{"compound": "ordered Ba0.5Ca0.5Mg0.5Zn0.5", "space_group": "F-43m, no. 216", "system": "neutral Ca antisite on the Mg site (Ca_Mg), relative to the pure elements, supercell of 32 atoms", "method": "SevenNet-l3i5 (machine-learned potential)", "energy of formation [eV]": 0.5}
{"compound": "SrCu2GeS4", "space_group": "P3221", "system": "neutral H interstitial, 24-atom cell, from the pure elements", "method": "hybrid DFT (HSE06)", "remark": "doubtful: it includes the strain energy of another functional's geometry", "energy of formation [eV]": 1.5}